First-principles data

Within r²SCAN, a nearest-neighbor Si_{Al}–Ca_{Al} pair in α-alumina (R-3c, no. 167) (ground-state configuration in each charge state) (remark: not checked against measurements) is found to have a minimum principal component of the elastic dipole tensor for q = 0 (positive = expansive) of 9.1 eV, an intermediate eigenvalue of the elastic dipole tensor in charge state 0 (positive for lattice expansion) of 16.4 eV and a highest principal component of the elastic dipole tensor, P_max (charge state 0, positive for expansion of the host) of 16.4 eV.